{"formula": "aluminium antimonide (AlSb)", "case": "point defect Gd_Al, at the chemical-potential limit giving the lowest formation energy, Δμ(Gd) = -2.35 eV, Δμ(Al) = 0 eV (elemental references)", "xc": "r2SCAN+rVV10 with HSE06 band edges", "remark": "the guest's 4f shell is frozen; not checked against measurements", "formation energy with Fermi level at valence band top (charge 0) [eV]": 2.34, "formation energy with Fermi level at valence band top (charge -1) [eV]": 4.08}
{"formula": "BiSbTe3", "sg": "P2/m", "case": "point defect As_Sb, atomically ordered alloy, growth limit most favourable to defect formation, arsenic and antimony chemical potentials of -0.01 and -0.33 eV, respectively, measured from the elements", "xc": "r2SCAN+rVV10 with HSE06 band edges", "remark": "an unsure finite-size correction; not checked against measurements", "formation energy with Fermi level at valence band top (charge 0) [eV]": 0.19, "formation energy with Fermi level in mid gap [eV]": 0.19}
{"formula": "zinc-blende ZnS", "sg": "F-43m", "case": "point defect Al_Zn, at the chemical-potential limit giving the lowest formation energy, Δμ(Al) = -0.28 eV, Δμ(Zn) = 0 eV (elemental references)", "xc": "r2SCAN with HSE06 band edges", "remark": "not checked against measurements", "formation energy with Fermi level at valence band top (charge +1) [eV]": -1.99, "formation energy with Fermi level at valence band top (charge -1) [eV]": 5.40, "formation energy with Fermi level in mid gap [eV]": -0.30}
{"formula": "ferroelectric LiTaO3", "sg": "R3c", "case": "interstitial Co, in the growth that favours it most, with chemical potentials relative to the elements of 0 eV for Co", "xc": "r2SCAN with HSE06 band edges", "remark": "a lower state may be missing; not checked against measurements", "formation energy with Fermi level at valence band top (charge +4) [eV]": -9.21, "formation energy with Fermi level at valence band top (charge +3) [eV]": -7.95, "formation energy with Fermi level at valence band top (charge +2) [eV]": -5.04, "formation energy with Fermi level at valence band top (charge +1) [eV]": -1.56, "formation energy with Fermi level in mid gap [eV]": 0.20}
{"formula": "GaAl7N8", "sg": "Cm", "case": "point defect Li_Ga, atomically ordered alloy, growth limit most favourable to defect formation, lithium and gallium chemical potentials of -0.56 and -0.27 eV, respectively, measured from the elements", "xc": "r2SCAN with HSE06 band edges", "remark": "not checked against measurements", "formation energy with Fermi level at valence band top (charge -2) [eV]": 7.73, "formation energy with Fermi level in mid gap [eV]": 2.50}
{"formula": "alpha-beryllia", "case": "point defect Er_Be, using elemental reference phases for the atomic chemical potentials", "xc": "HSE06 hybrid DFT", "remark": "an unsure finite-size correction; the guest's 4f shell is frozen; not checked against measurements", "formation energy with Fermi level at valence band top (charge -5) [eV]": 51.19}
{"formula": "zinc-blende InP", "sg": "F-43m", "case": "Cl on P's site, in the growth that favours it most, with chemical potentials relative to the elements of -2.02 eV for Cl and -0.71 eV for P", "xc": "r2SCAN+rVV10 with HSE06 band edges", "remark": "not checked against measurements", "formation energy with Fermi level at valence band top (charge -1) [eV]": 4.05, "formation energy with Fermi level at valence band top (charge -2) [eV]": 5.60}
{"formula": "MgZnSe2", "sg": "P-4m2", "case": "point defect Re_Zn, ordered alloy, Re and Zn chemical potentials of 0 and 0 eV, respectively, referenced to the pure elements", "xc": "r2SCAN+rVV10 with HSE06 band edges", "remark": "the defect may not keep this charge in a larger cell; an unsure finite-size correction; not checked against measurements", "formation energy with Fermi level at valence band top (charge +4) [eV]": 3.07}
{"formula": "cadmium(II) telluride (CdTe)", "case": "point defect Ca_Cd, at the chemical-potential limit giving the lowest formation energy, Δμ(Ca) = -2.79 eV, Δμ(Cd) = 0 eV (elemental references)", "xc": "r2SCAN+rVV10 with HSE06 band edges", "remark": "not checked against measurements", "formation energy with Fermi level at valence band top (charge +2) [eV]": 1.50, "formation energy with Fermi level at valence band top (charge 0) [eV]": 0.93, "formation energy with Fermi level in mid gap [eV]": 0.93}
{"formula": "Ga3AlP4", "sg": "P-43m", "case": "Mg on Ga's site, an ordered alloy, in the growth that favours it most, with chemical potentials relative to the elements of -1.25 eV for Mg and -0.86 eV for Ga", "xc": "r2SCAN with HSE06 band edges", "remark": "not checked against measurements", "formation energy with Fermi level at valence band top (charge -1) [eV]": 1.65, "formation energy with Fermi level in mid gap [eV]": 0.51}
{"formula": "MgZnO2", "sg": "Pmc21", "case": "point defect Ir_Zn, atomically ordered alloy, growth limit most favourable to defect formation, iridium and zinc chemical potentials of 0 and -1.86 eV, respectively, measured from the elements", "xc": "r2SCAN with HSE06 band edges", "remark": "the host itself is unstable; the chemical potentials are unsure; an unsure finite-size correction; not checked against measurements", "formation energy with Fermi level at valence band top (charge +3) [eV]": -1.34}
{"formula": "polar orthorhombic hafnium dioxide", "sg": "Pca21", "case": "point defect Rh_Hf, using elemental reference phases for the atomic chemical potentials", "xc": "HSE06 hybrid DFT", "remark": "an unsure finite-size correction; a hybrid suits this metal reservoir poorly; not checked against measurements", "formation energy with Fermi level at valence band top (charge -5) [eV]": 29.90}
{"formula": "luzonite Ga3AlAs4", "sg": "P-43m", "case": "point defect Ba_Ga, atomically ordered alloy, growth limit most favourable to defect formation, barium and gallium chemical potentials of -2.64 and -0.75 eV, respectively, measured from the elements", "xc": "r2SCAN with HSE06 band edges", "remark": "not converged with the cell's size; not checked against measurements", "formation energy with Fermi level at valence band top (charge +3) [eV]": 3.99, "formation energy with Fermi level at valence band top (charge +2) [eV]": 3.45, "formation energy with Fermi level at valence band top (charge +1) [eV]": 3.22, "formation energy with Fermi level at valence band top (charge 0) [eV]": 3.46, "formation energy with Fermi level at valence band top (charge -1) [eV]": 4.20, "formation energy with Fermi level in mid gap [eV]": 3.37}
{"formula": "magnesium aluminum oxide spinel", "sg": "Fd-3m", "case": "point defect Ta_Mg, at the chemical-potential limit giving the lowest formation energy, Δμ(Ta) = 0 eV, Δμ(Mg) = -1.84 eV (elemental references)", "xc": "r2SCAN with HSE06 band edges", "remark": "not checked against measurements", "formation energy with Fermi level at valence band top (charge +2) [eV]": -5.47, "formation energy with Fermi level at valence band top (charge +1) [eV]": -0.93, "formation energy with Fermi level at valence band top (charge 0) [eV]": 5.23, "formation energy with Fermi level at valence band top (charge -1) [eV]": 12.05, "formation energy with Fermi level at valence band top (charge -2) [eV]": 19.33}
{"formula": "MgZn3Se4", "sg": "P-43m", "case": "Co on Zn's site, an ordered alloy, in the growth that favours it most, with chemical potentials relative to the elements of 0 eV for Co and -1.05 eV for Zn", "xc": "r2SCAN with HSE06 band edges", "remark": "not converged with the cell's size; not checked against measurements", "formation energy with Fermi level at valence band top (charge +1) [eV]": 0.04}
{"formula": "YAl3N4", "sg": "Cm", "case": "Mn on Al's site, an ordered alloy, on the 2a site with 4 N neighbours at a mean 1.95 Å, in the growth that favours it most, with chemical potentials relative to the elements of -0.43 eV for Mn and -2.23 eV for Al", "xc": "r2SCAN with HSE06 band edges", "remark": "the host itself is unstable; the chemical potentials are unsure; an unsure finite-size correction; not checked against measurements", "formation energy with Fermi level at valence band top (charge +4) [eV]": -2.27}
{"formula": "rock-salt lead(II) selenide", "case": "point defect W_i, at the chemical-potential limit giving the lowest formation energy, Δμ(W) = 0 eV (elemental reference)", "xc": "r2SCAN+rVV10 with HSE06 band edges", "remark": "a lower state may be missing; not checked against measurements", "formation energy with Fermi level at valence band top (charge +6) [eV]": 2.31, "formation energy with Fermi level at valence band top (charge +5) [eV]": 2.26, "formation energy with Fermi level at valence band top (charge +4) [eV]": 2.26, "formation energy with Fermi level at valence band top (charge +3) [eV]": 2.81, "formation energy with Fermi level in mid gap [eV]": 3.70}
{"formula": "InAl3P4", "sg": "P-43m", "case": "point defect C_i, ordered alloy, under the most favorable growth conditions for the defect, Δμ_C = 0 eV relative to the elemental phase", "xc": "r2SCAN with HSE06 band edges", "remark": "a lower state may be missing; the defect may not keep this charge in a larger cell; an unsure finite-size correction; not checked against measurements", "formation energy with Fermi level at valence band top (charge +3) [eV]": 3.27}
{"formula": "Zn4SeS3", "sg": "P-43m", "case": "As on Zn's site, an ordered alloy, in the growth that favours it most, with chemical potentials relative to the elements of -0.01 eV for As and -1.48 eV for Zn", "xc": "r2SCAN with HSE06 band edges", "remark": "not checked against measurements", "formation energy with Fermi level at valence band top (charge +2) [eV]": 0.15, "formation energy with Fermi level at valence band top (charge +1) [eV]": 0.36, "formation energy with Fermi level at valence band top (charge 0) [eV]": 2.20, "formation energy with Fermi level at valence band top (charge -1) [eV]": 4.66, "formation energy with Fermi level at valence band top (charge -2) [eV]": 7.73, "formation energy with Fermi level at valence band top (charge -3) [eV]": 11.18}
{"formula": "c-indium sesquioxide", "case": "point defect Mg_In, 24d Wyckoff site, 6 O neighbors at an average of 2.19 Å, most favourable growth conditions, Δμ_Mg = -4.85 eV and Δμ_In = -2.98 eV relative to the elemental phases", "xc": "r2SCAN with HSE06 band edges", "remark": "not checked against measurements", "formation energy with Fermi level at valence band top (charge +1) [eV]": 0.79}
{"formula": "C-type scandium(III) oxide", "case": "point defect Ag_i, at the chemical-potential limit giving the lowest formation energy, Δμ(Ag) = 0 eV (elemental reference)", "xc": "r2SCAN with HSE06 band edges", "remark": "a lower state may be missing; an unsure finite-size correction; not checked against measurements", "formation energy with Fermi level at valence band top (charge +3) [eV]": -0.35}
{"formula": "rhombohedral barium titanium oxide", "case": "point defect P_i, at the chemical-potential limit giving the lowest formation energy, Δμ(P) = -0.31 eV (elemental reference)", "xc": "r2SCAN with HSE06 band edges", "remark": "a lower state may be missing; not checked against measurements", "formation energy with Fermi level at valence band top (charge +4) [eV]": -5.15, "formation energy with Fermi level at valence band top (charge +3) [eV]": -4.46, "formation energy with Fermi level in mid gap [eV]": 1.47}
{"formula": "zinc-blende GeSi", "case": "point defect Sc_Si, at the chemical-potential limit giving the lowest formation energy, Δμ(Sc) = -1.79 eV, Δμ(Si) = 0 eV (elemental references)", "xc": "r2SCAN with HSE06 band edges", "remark": "not checked against measurements", "formation energy with Fermi level at valence band top (charge -2) [eV]": 5.22}
{"formula": "Ga7AlAs8", "sg": "F-43m", "case": "point defect W_i, ordered alloy, under the most favorable growth conditions for the defect, Δμ_W = 0 eV relative to the elemental phase", "xc": "r2SCAN with HSE06 band edges", "remark": "a lower state may be missing; an unsure finite-size correction; not checked against measurements", "formation energy with Fermi level at valence band top (charge +4) [eV]": 4.69}
{"formula": "2H-MoTe2", "sg": "P63/mmc", "case": "B on Mo's site, in the growth that favours it most, with chemical potentials relative to the elements of -0.23 eV for B and -0.92 eV for Mo", "xc": "r2SCAN+rVV10 with HSE06 band edges", "remark": "a lower state may be missing; not checked against measurements", "formation energy with Fermi level at valence band top (charge -2) [eV]": 4.91, "formation energy with Fermi level at valence band top (charge -3) [eV]": 6.23}
{"formula": "Aurivillius-phase SBT", "sg": "Cmc21", "case": "point defect Zn_Bi, at the chemical-potential limit giving the lowest formation energy, Δμ(Zn) = -2.18 eV, Δμ(Bi) = -1.73 eV (elemental references)", "xc": "r2SCAN with HSE06 band edges", "remark": "not checked against measurements", "formation energy with Fermi level at valence band top (charge +3) [eV]": -0.31, "formation energy with Fermi level at valence band top (charge +2) [eV]": 0.30, "formation energy with Fermi level at valence band top (charge +1) [eV]": 1.37, "formation energy with Fermi level at valence band top (charge -1) [eV]": 3.31, "formation energy with Fermi level in mid gap [eV]": 1.43}
{"formula": "zircon-type hafnium orthosilicate", "case": "point defect Ta_i, at the chemical-potential limit giving the lowest formation energy, Δμ(Ta) = -0.46 eV (elemental reference)", "xc": "r2SCAN with HSE06 band edges", "remark": "a lower state may be missing; not checked against measurements", "formation energy with Fermi level at valence band top (charge +2) [eV]": -0.62, "formation energy with Fermi level at valence band top (charge +1) [eV]": 4.07, "formation energy with Fermi level at valence band top (charge 0) [eV]": 9.23, "formation energy with Fermi level at valence band top (charge -1) [eV]": 14.50, "formation energy with Fermi level at valence band top (charge -2) [eV]": 20.65, "formation energy with Fermi level at valence band top (charge -4) [eV]": 33.13}
{"formula": "zinc-blende cadmium(II) sulfide", "case": "point defect K_Cd, μ_K = 0 eV and μ_Cd = 0 eV, referenced to the elements", "xc": "r2SCAN with HSE06 band edges", "remark": "not checked against measurements", "formation energy with Fermi level at valence band top (charge +1) [eV]": 1.02, "formation energy with Fermi level at valence band top (charge -1) [eV]": 1.95, "formation energy with Fermi level in mid gap [eV]": 0.90}
{"formula": "tetragonal lead titanium oxide", "case": "point defect Pd_i, at the chemical-potential limit giving the lowest formation energy, Δμ(Pd) = 0 eV (elemental reference)", "xc": "r2SCAN with HSE06 band edges", "remark": "a lower state may be missing; not checked against measurements", "formation energy with Fermi level at valence band top (charge +2) [eV]": -0.59, "formation energy with Fermi level at valence band top (charge +1) [eV]": 1.40, "formation energy with Fermi level at valence band top (charge 0) [eV]": 3.42, "formation energy with Fermi level in mid gap [eV]": 2.46}
{"formula": "rutile germanium oxide", "case": "point defect Sr_Ge, at the chemical-potential limit giving the lowest formation energy, Δμ(Sr) = -6.12 eV, Δμ(Ge) = -3.25 eV (elemental references)", "xc": "r2SCAN with HSE06 band edges", "remark": "not converged with the cell's size; not checked against measurements", "formation energy with Fermi level at valence band top (charge -2) [eV]": 10.86, "formation energy with Fermi level in mid gap [eV]": 7.10}
{"formula": "Si2CN4", "sg": "Aea2", "case": "La on Si's site, with chemical potentials relative to the elements of -5.03 eV for La and -2.98 eV for Si", "xc": "r2SCAN with HSE06 band edges", "remark": "the host itself is unstable; the chemical potentials are unsure; not converged with the cell's size; an unsure finite-size correction; not checked against measurements", "formation energy with Fermi level at valence band top (charge +3) [eV]": 3.14}
{"formula": "Al2SbAs", "sg": "P-4m2", "case": "Sc on Al's site, an ordered alloy, in the growth that favours it most, with chemical potentials relative to the elements of -2.02 eV for Sc and 0 eV for Al", "xc": "r2SCAN+rVV10 with HSE06 band edges", "remark": "not checked against measurements", "formation energy with Fermi level at valence band top (charge 0) [eV]": 1.51, "formation energy with Fermi level at valence band top (charge -1) [eV]": 3.26, "formation energy with Fermi level in mid gap [eV]": 1.51}